Calculated properties

Crystal & Case & Method & Remark & Result \\
\hline
amorphous Ga-Zn-O with Ga:Zn = 1:5 & Zn atom (bonded to 4 O; 2.99 Å from the defect) at interstitial H (charge -1; as H on metal; nearest metals Zn at 1.6 Å, Zn at 1.7 Å, Zn at 2.4 Å, Zn at 2.4 Å and Zn at 3.0 Å) & LAK on r2SCAN geometries & such values missed their lab check; a learned potential made the glass; usually not the lowest form at this charge & ⁶⁷Zn NMR quadrupolar coupling parameter C_Q 27.7 MHz \\
amorphous In-Ga-Zn oxide (In:Ga:Zn = 2:1:1) & Zn atom (bonded to 4 O at 1.95 to 2.05 Å), defect-free, quenched sample 8 & r2SCAN with semicore states & such values missed their lab check; a learned potential made the glass & ⁶⁷Zn NMR quadrupolar coupling parameter C_Q 21.8 MHz \\
amorphous In-Ga-Zn-O (In:Ga:Zn = 4:2:3) & Zn atom (bonded to 4 O; to 5 O without the defect; 2.31 Å from the defect) at an O vacancy (charge +2; the missing O was bonded to 2 In, 1 Ga and 1 Zn; nearest metals In at 2.1 Å, Zn at 2.3 Å, Ga at 2.5 Å, In at 2.7 Å and In at 3.4 Å) & HSE06 on r2SCAN geometries & such values missed their lab check; a learned potential made the glass & ⁶⁷Zn NMR quadrupolar coupling parameter C_Q 31.3 MHz \\
amorphous Ga-Zn-O with Ga:Zn = 1:2 & Zn atom (bonded to 3 O and 1 H; to 4 O without the defect; 1.67 Å from the defect) at interstitial H (charge -1; as H on metal; nearest metals Zn at 1.6 Å, Zn at 1.7 Å, Ga at 2.7 Å, Zn at 3.0 Å and Ga at 3.5 Å) & LAK on r2SCAN geometries & such values missed their lab check; a learned potential made the glass; usually not the lowest form at this charge; includes a lasting rearrangement of the glass & ⁶⁷Zn NMR quadrupolar coupling parameter C_Q 17.2 MHz \\
amorphous In-Ga-Zn-O (In:Ga:Zn = 1:1:2) & Zn atom (bonded to 3 O; to 4 O without the defect; 2.68 Å from the defect) at an O vacancy (charge 0; the missing O was bonded to 1 In, 1 Ga and 2 Zn; nearest metals Ga at 1.6 Å, In at 1.6 Å, Zn at 2.7 Å, Zn at 2.9 Å and Ga at 3.1 Å) & LAK on r2SCAN geometries & such values missed their lab check; a learned potential made the glass & ⁶⁷Zn NMR quadrupolar coupling parameter C_Q 55.4 MHz \\
amorphous In-Ga-Zn-O (In:Ga:Zn = 1:3:6) & Zn atom (bonded to 4 O at 1.96 to 2.02 Å), pristine, quenched model 6 & LAK on r2SCAN geometries & such values missed their lab check; a learned potential made the glass & ⁶⁷Zn NMR quadrupolar coupling parameter C_Q 23.4 MHz \\
amorphous In-Zn-O with In:Zn = 1:3 & Zn atom (bonded to 4 O; to 3 O without the defect; 2.40 Å from the defect) at interstitial H (charge -1; as a hydroxyl; nearest metals Zn at 2.3 Å, Zn at 2.4 Å, Zn at 2.4 Å, In at 2.7 Å and Zn at 2.8 Å) & LAK on r2SCAN geometries & such values missed their lab check; a learned potential made the glass; it may ionize in a larger cell; metals trap two of the electrons, and in HSE06 such forms are almost never as stable as charge +1; includes a lasting rearrangement of the glass & ⁶⁷Zn NMR quadrupolar coupling parameter C_Q 30.4 MHz \\
amorphous In-Ga-Zn-O (In:Ga:Zn = 4:1:1) & Zn atom (bonded to 4 O; 3.17 Å from the defect) at interstitial H (charge -1; as H on metal; nearest metals Zn at 1.8 Å, In at 1.8 Å, Zn at 3.2 Å, Ga at 3.4 Å and Ga at 3.7 Å) & r2SCAN & such values missed their lab check; a learned potential made the glass; usually not the lowest form at this charge; includes a lasting rearrangement of the glass & ⁶⁷Zn NMR quadrupolar coupling parameter C_Q -28.1 MHz; quadrupole asymmetry parameter η 0.36 \\
amorphous In-Zn-O with In:Zn = 1:1 & Zn atom (bonded to 4 O; 3.69 Å from the defect) at an O vacancy (charge +2; the missing O was bonded to 1 In and 2 Zn; nearest metals Zn at 2.1 Å, Zn at 2.1 Å, In at 2.5 Å, In at 3.4 Å and Zn at 3.5 Å) & r2SCAN & such values missed their lab check; a learned potential made the glass & ⁶⁷Zn NMR quadrupolar coupling parameter C_Q 24.5 MHz; quadrupole asymmetry parameter η 0.77 \\
amorphous Ga-Zn-O with Ga:Zn = 1:1 & Zn atom (bonded to 5 O; to 4 O without the defect; 3.97 Å from the defect) at interstitial H (charge -1; as a hydroxyl; nearest metals Zn at 2.2 Å, Zn at 2.4 Å, Ga at 2.5 Å, Ga at 3.0 Å and Ga at 3.0 Å) & r2SCAN & such values missed their lab check; a learned potential made the glass; metals trap two of the electrons; includes a lasting rearrangement of the glass & ⁶⁷Zn NMR quadrupolar coupling parameter C_Q 16.6 MHz; quadrupole asymmetry parameter η 0.63 \\
amorphous In-Ga-Zn-O (In:Ga:Zn = 1:4:1) & Zn atom (bonded to 4 O; 2.86 Å from the defect) at an O vacancy holding two H (charge +2; as one H on metal and a hydroxyl; the missing O was bonded to 3 Ga; nearest metals Ga at 1.5 Å, Zn at 2.9 Å, Ga at 3.0 Å, Ga at 3.0 Å and Ga at 3.0 Å) & HSE06 on r2SCAN geometries & such values missed their lab check; a learned potential made the glass; includes a lasting rearrangement of the glass & ⁶⁷Zn NMR quadrupolar coupling parameter C_Q 8.8 MHz \\
amorphous Ga-Zn-O with Ga:Zn = 2:1 & Zn atom (bonded to 4 O at 1.88 to 2.14 Å), pristine, quenched model 6 & LAK on r2SCAN geometries & such values missed their lab check; a learned potential made the glass; the sign means little, as η is near 1 & ⁶⁷Zn NMR quadrupolar coupling parameter C_Q 27.2 MHz \\
amorphous In-Ga-Zn-O (In:Ga:Zn = 3:2:1) & Zn atom (neighbours O at 1.87, 1.91 and 2.03 Å; nearest metal Zn at 3.13 Å; 2.4 Å from the defect) at interstitial H (charge +1; as a hydroxyl; nearest metals Zn at 2.4 Å, In at 2.6 Å, Zn at 2.8 Å, Ga at 3.2 Å and Ga at 3.4 Å) & LAK on r2SCAN geometries & such values missed their lab check; a learned potential made the glass & ⁶⁷Zn NMR quadrupolar coupling parameter C_Q 47.7 MHz; quadrupole asymmetry parameter η 0.65 \\
InGaZnO$_{4}$ in a low-density amorphous state at 4.75 g/cm³ & Zn atom (bonded to 3 O; 3.61 Å from the defect) at an O vacancy with one H 4.3 Å away (charge +1; as H on metal; the missing O was bonded to 2 In and 1 Ga; the metals nearest to the vacant site are Ga at 1.9 Å, In at 2.4 Å, In at 2.9 Å, Zn at 3.3 Å and Zn at 4.0 Å) & HSE06 on r2SCAN geometries & such values missed their lab check; a learned potential made the glass & ⁶⁷Zn NMR quadrupolar coupling parameter C_Q 48.9 MHz \\
amorphous In-Ga-Zn-O (In:Ga:Zn = 2:1:3) & Zn atom (bonded to 3 O and 1 H; to 4 O without the defect; 1.51 Å from the defect) at an O vacancy holding one H (charge -1; as H on metal; the missing O was bonded to 2 In and 2 Zn; nearest metals Zn at 1.5 Å, In at 1.7 Å, Zn at 2.1 Å, In at 2.5 Å and In at 3.5 Å) & HSE06 on r2SCAN geometries & such values missed their lab check; a learned potential made the glass; it may ionize in a larger cell; metals trap two of the electrons, and in HSE06 such forms are almost never as stable as charge +1 & ⁶⁷Zn NMR quadrupolar coupling parameter C_Q 25.8 MHz \\
amorphous In-Ga-Zn-O (In:Ga:Zn = 5:1:6) & Zn atom (bonded to 4 O; 3.74 Å from the defect) at an O vacancy (charge 0; the missing O was bonded to 4 Zn; nearest metals Zn at 1.5 Å, Zn at 1.6 Å, Zn at 1.7 Å, Zn at 2.9 Å and Zn at 3.2 Å) & r2SCAN & such values missed their lab check; a learned potential made the glass & ⁶⁷Zn NMR quadrupolar coupling parameter C_Q 23.2 MHz; quadrupole asymmetry parameter η 0.13 \\
amorphous In-Ga-Zn-O (In:Ga:Zn = 5:1:3) & Zn atom (bonded to 4 O; 3.45 Å from the defect) at an O vacancy (charge 0; the missing O was bonded to 1 In, 1 Ga and 1 Zn; nearest metals Ga at 1.4 Å, Zn at 1.6 Å, In at 2.1 Å, Zn at 3.3 Å and Zn at 3.4 Å) & r2SCAN & such values missed their lab check; a learned potential made the glass & ⁶⁷Zn NMR quadrupolar coupling parameter C_Q -20.3 MHz; quadrupole asymmetry parameter η 0.62 \\
amorphous Ga-Zn-O with Ga:Zn = 5:1 & Zn atom (bonded to 4 O; 3.93 Å from the defect) at an O vacancy with one H 2.4 Å away (charge -1; as H on metal; the missing O was bonded to 2 Ga and 1 Zn; the metals nearest to the vacant site are Ga at 1.5 Å, Zn at 1.7 Å, Ga at 2.1 Å, Ga at 2.6 Å and Ga at 2.9 Å) & r2SCAN & such values missed their lab check; a learned potential made the glass; metals trap two of the electrons & ⁶⁷Zn NMR quadrupolar coupling parameter C_Q -24.7 MHz; quadrupole asymmetry parameter η 0.84 \\
amorphous In-Zn-O with In:Zn = 1:5 & Zn atom (bonded to 3 O; to 4 O without the defect; 3.09 Å from the defect) at interstitial H (charge -1; as H on metal; nearest metals Zn at 1.6 Å, Zn at 1.9 Å, Zn at 2.1 Å, Zn at 3.0 Å and Zn at 3.1 Å) & LAK on r2SCAN geometries & such values missed their lab check; a learned potential made the glass; usually not the lowest form at this charge & ⁶⁷Zn NMR quadrupolar coupling parameter C_Q 55.3 MHz \\
amorphous In-Ga-Zn-O (In:Ga:Zn = 1:2:1) & Zn atom (bonded to 4 O at 1.84 to 2.14 Å), pristine, quenched model 6 & r2SCAN with semicore states & such values missed their lab check; a learned potential made the glass & ⁶⁷Zn NMR quadrupolar coupling parameter C_Q -33.3 MHz \\
amorphous In-Zn-O with In:Zn = 1:2 & Zn atom (bonded to 4 O at 1.87 to 2.23 Å), pristine, quenched model 7 & r2SCAN with semicore states & such values missed their lab check; a learned potential made the glass; the sign means little, as η is near 1 & ⁶⁷Zn NMR quadrupolar coupling parameter C_Q -31.8 MHz \\
amorphous In-Ga-Zn-O (In:Ga:Zn = 2:3:1) & Zn atom (bonded to 5 O at 1.99 to 2.12 Å), pristine, quenched model 3 & r2SCAN with semicore states & such values missed their lab check; a learned potential made the glass & ⁶⁷Zn NMR quadrupolar coupling parameter C_Q 21.4 MHz \\
amorphous In-Ga-Zn-O (In:Ga:Zn = 1:1:4) & Zn atom (bonded to 4 O; 3.48 Å from the defect) at interstitial H (charge +1; as a hydroxyl; nearest metals Zn at 2.4 Å, Ga at 2.4 Å, Zn at 2.6 Å, In at 2.7 Å and Ga at 3.3 Å) & r2SCAN & such values missed their lab check; a learned potential made the glass; includes a lasting rearrangement of the glass & ⁶⁷Zn NMR quadrupolar coupling parameter C_Q 20.9 MHz; quadrupole asymmetry parameter η 0.49 \\
amorphous In-Ga-Zn-O (In:Ga:Zn = 3:1:1) & Zn atom (bonded to 3 O; to 4 O without the defect; 3.44 Å from the defect) at an O vacancy holding two H (charge +2; as one H on metal and a hydroxyl; the missing O was bonded to 2 In and 1 Ga; nearest metals Ga at 1.7 Å, In at 2.3 Å, In at 2.9 Å, In at 3.3 Å and Zn at 3.4 Å) & r2SCAN & such values missed their lab check; a learned potential made the glass; includes a lasting rearrangement of the glass & ⁶⁷Zn NMR quadrupolar coupling parameter C_Q 46.2 MHz; quadrupole asymmetry parameter η 0.18 \\